Within r²SCAN+U+rVV10, the (100) surface of C6H12N2NiO6 (P21) (ending in H (out of CH2) over half a plane of H, OH (out of COH), C (out of COH), half a plane of H, CH (out of CH2), C, H and N) is found to have a local magnetic moment of the topmost Ni atoms of 1.66 μ_B.
The (20-1) face of FeHC5O4 (C2/m, No. 12) (top layer O, then O and Fe2H2C10O4) was studied in r2SCAN meta-GGA, where its local magnetic moment of the topmost Fe atoms equals 3.39 μ_B.
Within r2SCAN meta-GGA, the (001) face of HfVGe (I4/mmm, No. 139) (top layer Hf, then Ge) is found to have a local magnetic moment of the topmost V atoms of 0.86 μ_B.
Within r2SCAN meta-GGA, the (100) face of ScFe4Si2 (Pnnm, No. 58) (top layer half a layer of Sc, then Fe) is found to have a local magnetic moment of the topmost Fe atoms of 2.74 μ_B.
The (010) face of BaMnO2Se (Cmcm, No. 63) (top layer Se, then Ba) was studied in r2SCAN meta-GGA, where its local magnetic moment of the topmost Mn atoms equals 2.58 μ_B.
The (001) face of TbCo2In (Pmma, No. 51) (top layer In, then Tb) was studied in r2SCAN meta-GGA (remark: 4f moments left out), where its local magnetic moment of the topmost Co atoms equals 1.78 μ_B.
Within r2SCAN meta-GGA, the (001) surface of BiMnO3 (Pnma) (ending in 2 O over O) is found to have a local magnetic moment of the topmost Mn atoms of 3.23 μ_B.
Within r2SCAN meta-GGA, the (10-10) surface of Cr2GaC (P63/mmc) (ending in Ga (out of Cr2Ga) over 2 Cr (out of Cr2Ga) and 2 C) is found to have a local magnetic moment of the topmost Cr atoms of 2.29 μ_B.
The (10-10) face of Yb2O2(CN2) (P-3m1, No. 164) (top layer half a layer of CN2, then YbO) was studied in r2SCAN meta-GGA, where its local magnetic moment of the topmost Yb atoms equals 0.85 μ_B.
The (11-1) surface of LuWO4 (P2/c) (ending in O over 2 O) was studied in r²SCAN+U, where its local magnetic moment of the topmost W atoms equals 0.37 μ_B.
The (110) face of VFe (Pm-3m, No. 221) (top layer VFe, then VFe) was studied in r2SCAN meta-GGA, where its local magnetic moment of the topmost V atoms equals 2.02 μ_B and its local magnetic moment of the topmost Fe atoms equals 2.66 μ_B.
The (10-11) face of SrRh2O6 (P-31m, No. 162) (top layer 2 O, then Rh) was studied in r2SCAN meta-GGA, where its local magnetic moment of the topmost Rh atoms equals 0.69 μ_B.
The (110) face of lanthanum orthochromite (LaCrO3) (Pm-3m, No. 221) (top layer half a layer of O, then LaCrO) was studied in r²SCAN+U, where its local magnetic moment of the topmost Cr atoms equals 2.25 μ_B.
The (001) face of C4H20MnN4O18V6 (P-1, No. 2) (top layer O (out of V2OH), then V, half a layer of O, O, OH, OH2, CH, V2H (out of V2OH) and CNH) was studied in r²SCAN+U+rVV10, where its local magnetic moment of the topmost Mn atoms equals 4.01 μ_B.
The (10-11) face of ZrFe6Ge6 (P6/mmm, No. 191) (top layer 2 Ge, then 3 Fe) was studied in r2SCAN meta-GGA, where its local magnetic moment of the topmost Fe atoms equals 2.78 μ_B.
Within r2SCAN meta-GGA, the (110) face of CuZn3O(PO4)2 (C2/m, No. 12) (top layer O, then O) is found to have a local magnetic moment of the topmost Cu atoms of 0.67 μ_B.
Within r2SCAN meta-GGA, the (110) face of UOsB4 (Cmmm, No. 65) (top layer 2 B, then U) is found to have a local magnetic moment of the topmost U atoms of 1.77 μ_B.
Within r2SCAN meta-GGA, the (100) face of YbNi (Pnma, No. 62) (top layer Yb, then Ni) is found to have a local magnetic moment of the topmost Yb atoms of 0.19 μ_B.
Within r²SCAN+rVV10, the (10-14) face of RbCeTe2 (R-3m, No. 166) (top layer Te, then RbCe) is found to have a local magnetic moment of the topmost Ce atoms of 1.05 μ_B.
Within r²SCAN+rVV10, the (20-1) face of MnTa2Te6 (C2/m, No. 12) (top layer Te, then 2 Te) is found to have a local magnetic moment of the topmost Mn atoms of 3.54 μ_B.
The (010) face of weberite Na2NiCrF7 (top layer half a layer of NaNiF, then 2 F) was studied in r²SCAN+U, where its local magnetic moment of the topmost Ni atoms equals 1.67 μ_B and its local magnetic moment of the topmost Cr atoms equals 2.35 μ_B.
Within r²SCAN+U, the (010) face of β-chromium orthophosphate (top layer half a layer of Cr, then 2 O) is found to have a local magnetic moment of the topmost Cr atoms of 2.34 μ_B.
Within r2SCAN meta-GGA, the (021) face of Mn5Ge2 (Ibam, No. 72) (top layer Mn, then Mn and MnGe2) is found to have a local magnetic moment of the topmost Mn atoms of 3.87 μ_B.
The (210) face of dicobalt germanide (Co2Ge) (Pnma, No. 62) (top layer CoGe, then Co) was studied in r2SCAN meta-GGA, where its local magnetic moment of the topmost Co atoms equals 1.98 μ_B.